Calculations on V_N defect in the interface region of SiO₂ on GaN(11̄00) (1.8 Å into the GaN from interface 2, at a site bonded to 4 Ga) with hybrid DFT (HSE06) (remark: one site in one model; one charge is only metastable; the defect moves or rebonds away from this site; this method missed its lab check; includes rebonding) yield a vertical level above valence band of GaN (charge 0 to +1) of 1.96 eV, a relaxation energy after the vertical transition (charge 0 to +1) of 2.20 eV and a mass-weighted displacement ΔQ between the charge states (+1/0) of 13.5 amu^½ Å.
With r2SCAN on r2SCAN+rVV10 geometries, we obtain for a C atom (in C2H5Al; bonded to 3 H and C) of reacted AlEt3 (split into C2H5Al (on W) and 2 × C2H5 (on W)) on bare W(110) (coverage 0.88 per nm²) (remark: other products may be lower; the hole is probably overscreened in this small cell; a charge-transfer final state, so the main line may lie higher) a Bader charge of C (with the core hole, counting its charge) of -1.12 e and an adsorbate's gain of Bader electrons with the core hole (which overstates the charge transfer) of 0.80.
Calculations on RhCl(CO)₂* dissociation into RhCl(CO)* and CO* on the Al/Rh-terminated RhAl(110) surface with optB88-vdW//rev-vdW-DF2 (remark: the same calculation in rev-vdW-DF2 missed its lab check; it probably has a faster way to split) yield an activation barrier from the adsorbed reactant of 0.18 eV and an energy of the transition state relative to the gas-phase reactant of -3.11 eV.
With LDA on r2SCAN geometries, we obtain for glide on (111) with slip vector 1/6[112̄] in silver (Ag) (Fm3̄m, cubic) (beside an intrinsic fault, as in twinning) (remark: not checked against measurements) a unstable stacking fault energy (relaxed only along the normal, relative to the perfect crystal) of 146 mJ/m² and a fault energy after the whole slip (relaxed only along the normal, relative to the perfect crystal) of 31.2 mJ/m².
Calculations on an O atom (bonded to 1 In, 1 Ga and 2 Zn; 3.25 Å from the defect) at an O vacancy (charge +2; the missing O was bonded to 1 Ga and 2 Zn; nearest metals Zn at 2.4 Å, Zn at 2.5 Å, Ga at 3.0 Å, Zn at 3.6 Å and Zn at 3.6 Å) in amorphous oxide with a metal composition of In:Ga:Zn = 1:1:2 with LAK on r2SCAN geometries (remark: such values missed their lab check; a learned potential made the glass) yield a quadrupole coupling C_Q of ¹⁷O of -2.91 MHz.
Calculations on a Ga atom (bonded to 4 O; 2.98 Å from the defect) at an O vacancy holding one H (charge -1; as H on metal; the missing O was bonded to 2 In, 1 Ga and 1 Zn; nearest metals In at 1.3 Å, In at 2.1 Å, Ga at 2.3 Å, Zn at 2.7 Å and Ga at 3.4 Å) in a-InGaZnO₄ (cooling rate 3 K/ps) with LAK on r2SCAN geometries (remark: such values missed their lab check; a learned potential made the glass; metals trap two of the electrons, and in HSE06 such forms are almost never as stable as charge +1) yield a quadrupole coupling C_Q of ⁷¹Ga of -22.1 MHz.
With transition-state theory on optB88-vdW//r2SCAN+rVV10, we obtain for the reaction MoO2Cl2 → MoO2Cl* + Cl* at a full inhibitor layer of acetylacetone (enol) (bound by Hacac → C5H7O2* + ½ H2; 2.7 per nm²) on bare Co(0001) (1.47 nm² cell, gas at 10 Pa) (remark: not checked against measurements; from a constrained structure, not a true saddle; the adsorbed precursor is ionized, so this holds only at about one per cell; the top may be a constrained point on the way into the layer; with estimated vibrations) a log10 of the rate constant of the reaction from the adsorbed state in s⁻¹ (400 °C) of 8.2.
With DFT (r2SCAN), we obtain for H_i near the SiO₂/Si-strained Si₀.₇₅Ge₀.₂₅(001) interface (1.9 Å into the amorphous SiO2 from interface 2, bonded to 1 O at charge +1, bonded to 1 Si at charge -1) (remark: one site in one model; a metastable level in HSE06; a lower state of another sort isn't counted; the H stays a proton, with its electrons on the stack's own atoms; the same calculation in HSE06 missed its lab check) a transition level above valence band of Si0.75Ge0.25 (+1/0) of 0.51 eV.
Calculations on a free-standing (111) film of 3 cation layers cut from polar orthorhombic (Pca21) Hf0.5Zr0.5O2 (polar axis c, Hf and Zr in alternate planes, with 4 × (O replaced by 2 F) on each face per 45 Å² cell) with HSE06 on r2SCAN+rVV10 geometries (remark: not checked against measurements; it may have no barrier to the lower form; only metastable) yield a vacuum level at the polarization's positive face minus that at its negative face of 0.17 eV and a change in ionisation energy from the bare film (from the bulk band edge, mean of both faces) of 1.86 eV.
Calculations on an ordered alloy formed by replacing 1 out of every 16 Si atoms with Se in silicon (Si) (Fd3̄m, cubic) (neutral Si15Se cell of symmetry F-43m, in shear on (111) along [11-2], other stresses relaxed) with HSE06 on r2SCAN geometries (remark: on a coarse k-mesh that may miss the band edges) yield a band gap (from the highest filled to the lowest empty level, so zero if the guest adds carriers, at r2SCAN's highest stress) of 0.00 eV.
With transition-state theory on PBE0-D3(BJ), we obtain for the gas-phase reaction HfEtCl3 → HfHCl3 + C2H4 (remark: not checked against measurements; the saddle lies below the separated products) a log10 of the high-pressure rate constant in s⁻¹ (200 °C) of -2.5, a log10 of the high-pressure rate constant in s⁻¹ (300 °C) of 0.2 and a log10 of the high-pressure rate constant in s⁻¹ (400 °C) of 2.0.
With DFT (r2SCAN), we obtain for Ge on Al's site next to interstitial H in alpha-Al2O3 (R-3c) (charge -1, C3 symmetry, atom: the defect's H, with 1 Ge and 1 Al as neighbours) a bond angle Ge-H-Al of 180 degrees.
Calculations on InAs (F-43m) with S on 3.7% of the As sites (6.6×10²⁰ cm⁻³) (periodic array of neutral dopants, at the undoped r2SCAN+rVV10 lattice) with DFT (r2SCAN) (remark: not checked against measurements) yield a change from spin-orbit coupling in the Fermi level's depth in the band (undoped host with as many electrons in rigid bands) of -0.002 eV.
Calculations on a slab model of the tetragonal ZrO₂ (100) surface (P42/nmc, free-standing, 8 cation layers) (indexed on a 3.6 × 3.6 × 5.2 Å cell, with 3 × (O added as a peroxide) on each face per 37 Å² cell) with LDA on r2SCAN+rVV10 geometries (remark: not checked against measurements) yield an energy of the crystal that it was cut from relative to the bulk monoclinic (P21/c) phase of 54.7 meV per cation.
Calculations on the reaction Si-H + H2O → Si-OH + H2 of one molecule with one Si-H bond in silicon-rich a-SiN:H ([H] = 13 at.%, cell composition Si₅₂N₅₆H₁₆) (at one 1.48 Å bond picked as typical, with the attacked Si bonded to 1 H, 2 N and 1 Si, and the leaving H to 1 Si) with r2SCAN+rVV10 (remark: this method missed its lab check on reaction energies; the glass is a bond-switching model) yield a free energy of reaction (each gas at 1 bar, with the by-product removed to the gas, 25 °C) of -1.00 eV, a free energy of reaction (each gas at 1 bar, with the by-product removed to the gas, 400 °C) of -0.86 eV and a free energy of reaction (each gas at 1 bar, with the by-product removed to the gas, 900 °C) of -0.72 eV.
With ωB97M-V/C-PCM//B3LYP-D4, we obtain for the aqueous cleavage of the Si-N bond of Si(OH)3-NHSiH3 (a cluster model of silicon nitride) by F⁻ (1 further explicit water, etchant at 1 mol/L, associative path) (remark: this method missed its lab check; with so few waters the separated reactants lie too high, so the etchant seems too reactive) a Gibbs energy of the reactant complex relative to the separated reactants (25 °C) of -17.0 kJ/mol, a Gibbs energy of the first transition state relative to the separated reactants (Si-F forms, 25 °C) of 3.2 kJ/mol, a Gibbs energy of the first intermediate relative to the separated reactants (adduct, 25 °C) of -11.9 kJ/mol, a Gibbs energy of the second intermediate relative to the separated reactants (adduct, 25 °C) of 41.2 kJ/mol and a Gibbs energy of the product complex relative to the separated reactants (25 °C) of -22.0 kJ/mol.
With RPBE//r2SCAN+rVV10, we obtain for the ligand transfer O* + TiF4 → O-TiF3* + F*, which hands F to a top Zn atom (originally bonded to 3 O) on clean w-ZnO(101̄0) (1.34 nm² cell) (remark: not checked against measurements; a higher saddle may lie on the way; the ligand ends on another atom; the saddle may be that of another motion) an activation barrier (from the adsorbed state) of 0.66 eV, a transition-state energy (relative to the separated reactants) of -0.08 eV and a reverse barrier of 0.88 eV.
With ωB97X-D3(BJ), we obtain for gaseous GeF(OH)2 (name: fluorodihydroxogermanium) a Hirshfeld charge on the Ge atom of 0.52 e, a Hirshfeld charge on the F atom of -0.26 e, a Hirshfeld charge on each hydroxo ligand of -0.13 e, a Hirshfeld spin population on the Ge atom of 0.64, a Hirshfeld spin population on the F atom of 0.09 and a Hirshfeld spin population on each hydroxo ligand of 0.14.
With hybrid DFT (HSE06), we obtain for Rhᵢ in monoclinic hafnium oxide (net spin 1 μB at charge 0 and 0 μB at charge -1) (remark: one charge is never the lowest (negative U); one vibration describes it poorly; the host also self-traps holes; such barriers missed their lab check, and real ones can be far lower) a Marcus capture barrier (hole capture at charge -1) of 1.00 eV.
Calculations on the reaction RuO4 → RuO4* (in which the surface's Si-N bond parts) at a full inhibitor layer of octylphosphonic acid (bound by OctPO3H2 + NH2* → PC8H18O3* + NH3; 4.3 per nm²), less one molecule per cell, on amorphous Si3N4 with 4.3 NH2 and 4.3 NH per nm² (1.16 nm² cell, gas at 10 Pa) with transition-state theory on optB88-vdW//r2SCAN+rVV10 (remark: not checked against measurements; a structure isn't fully relaxed; from a constrained structure, not a true saddle; its edge-sharing tetrahedra may be unusually reactive; its electronic state is in doubt; one patch of a glass that a learned potential made; other bonds change too; the final products' energy is unknown; the reference layer relaxed to a lower form; the slab has a lower form; with estimated vibrations) yield a log10 of the net rate per site in s⁻¹, ignoring competing reactions (150 °C) of -61.9, a log10 of the net rate per site in s⁻¹, ignoring competing reactions (250 °C) of -49.9 and a log10 of the net rate per site in s⁻¹, ignoring competing reactions (350 °C) of -41.7.
With HISS, we obtain for an interstitially incorporated O₂ molecule in amorphous indium-zinc oxide (In:Zn molar ratio of 1:5) (remark: a learned potential made the glass; not checked against measurements, and a related check on crystals missed) a standard deviation over sites beside voids of the transition level (-1/-2) of 0.57 eV.
With harmonic transition-state theory on RPBE//rev-vdW-DF2, we obtain for dissociation of adsorbed SiCl₂F₂ into SiCl₂F* and F* on Si-terminated NiSi₂(111) (remark: DFT didn't follow the whole path) a log10 of the backward rate constant in s⁻¹ (300 °C, per site at unit coverages) of -3.1 and a log10 of the reaction probability per collision from the gas (300 °C) of -16.5.
Calculations on the gas-phase reaction CuCl(C2H4) → CuCl + C2H4 with PBE0-D3(BJ) (remark: this method missed its lab check) yield a bond dissociation enthalpy at 298 K of 164.3 kJ/mol and a reaction entropy at 298 K and 1 bar of 141 J/(mol K).
With DFT-PBEsol, we obtain for In₂S₃ (monolayer, structure type α-In₂Se₃) (in a form with sixfold metals and the middle anion moved towards a lower metal, on the polar form's lattice) (remark: not checked against measurements) an energy relative to the polar form of -27.18 meV per 5-atom cell.
Calculations on the gas-phase dissociative ionization e⁻ + WBr4 → WBr3 + Br⁺ + 2 e⁻ with CCSD(T)//ωB97X-D3(BJ) (remark: not checked against measurements) yield a thermochemical threshold energy at 0 K of 14.86 eV.
Calculations on off-center F on the Mo site in Mo₃Al (Pm3̄n, cubic) with r2SCAN + defect scattering theory (remark: not checked against measurements) yield a residual resistivity in the dilute limit of 51.7 μΩ cm per at.%.
With HSE06-D3(BJ)//r2SCAN+rVV10, we obtain for the etch step (*O)2SiF2 + CHF3(g) → (*O)SiF3 + *OCHF2 (CHF3 breaking the Si-O back bond) on amorphous SiO2 with 4.1 F per nm² (at the Si that starts bonded to F at 1.56, F at 1.58, O at 1.60 and O at 1.61 Å, whose 1.61 Å bond breaks, 1.45 nm² cell) (remark: one edge is a state of the slab's back; one patch of a glass that a learned potential made; one site of one small amorphous model; the surface is metastable, as it has a lower form) a theoretical gap of the thin slab with its surface states (before the step) of 7.63 eV, a highest occupied level of the slab (before the step, relative to vacuum) of -9.82 eV, a lowest unoccupied level of the slab (before the step, relative to vacuum) of -2.19 eV, a theoretical gap of the thin slab with its surface states (at the transition state) of 4.23 eV and a theoretical gap of the thin slab with its surface states (with the products adsorbed) of 7.65 eV.
Calculations on an O atom (bonded to 3 Si at 1.76 to 1.85 Å; 1.8 Å from the defect's centre; 4.3 Å into the amorphous SiO2 from the interface) at a Si dangling bond (backed by three O) (charge +1; 3.4 Å into the amorphous SiO2 from the interface) in a stack of SiO₂-on-silicon system with (001) substrate orientation with PBEsol ΔSCF on HSE06 geometries (remark: atoms' shifts narrowly missed their lab check; one small model of the interface; a final state kept from drawing electrons into an empty level) yield a core-level O 1s binding-energy shift (relative to the same atom without the defect) of 2.59 eV, an initial-state part of the O 1s shift (relative to the same atom without the defect) of 2.97 eV and a final-state (screening) part of the O 1s shift (relative to the same atom without the defect) of -0.38 eV.
With RPBE, we obtain for Ta(110) with adsorbed C₂H₄ and no other surface species or termination layer (coverage 0.81 per nm², intact) (remark: the same calculation in r2SCAN+rVV10 missed its lab check; at best metastable, as a reacted form is lower in r2SCAN+rVV10) an adsorption energy (negative if bound) of -1.33 eV.
Calculations on an N atom (in C4H10N; bonded to 2 C, and to Si and Ti of the surface) of reacted Ta(NtBu)(NEt2)3 (split into C12H29N3Ta (on Si and Ti) and C4H10N (on Si and Ti)) on bare C54-TiSi2(001) (coverage 0.64 per nm²) with r2SCAN ΔSCF on r2SCAN+rVV10 geometries (remark: its lab check passed, but had no case like this; the thin slab distorts; the surface is metastable, as it has a lower form; other products may be lower) yield a core-level N 1s binding energy (from the Fermi level, calibrated to one measured line) of 398.62 eV.
With binary-encounter-Bethe (BEB) theory on Hartree-Fock orbitals with an ωB97M-V threshold, we obtain for gaseous SnH3F (name: fluorotrihydridotin) (remark: not checked against measurements) a total electron-impact ionization cross section at 100 eV of 5.53 Å², a total electron-impact ionization cross section at 200 eV of 4.41 Å², a total electron-impact ionization cross section at 500 eV of 2.62 Å² and a total electron-impact ionization cross section at 1000 eV of 1.59 Å².
Calculations on (Cl_Se–V_Se) pair, both in one Se plane, in free-standing trigonal-prismatic (2H) monolayer WSe₂ with r2SCAN+rVV10+SOC (remark: such values missed their lab check) yield a transition level above valence band (+1/0) of 0.39 eV, a transition level below conduction band (+1/0) of 1.02 eV, a transition level relative to the vacuum level (+1/0) of -4.70 eV, a transition level above valence band (0/-1) of 1.30 eV, a transition level below conduction band (0/-1) of 0.12 eV and a transition level relative to the vacuum level (0/-1) of -3.79 eV.